First-principles data

TmHo₂Co₂Ge₇ in Amm2 / PBE / unit cell dimension a: 4.174 angstrom / lattice parameter b: 4.169 angstrom / c-axis length: 25.14 angstrom
Li₆CdCl₈ in Fm3̄m / LDA (remark: without LO-TO splitting) / highest phonon wavenumber at q = 0 (without LO–TO splitting): 401 cm⁻¹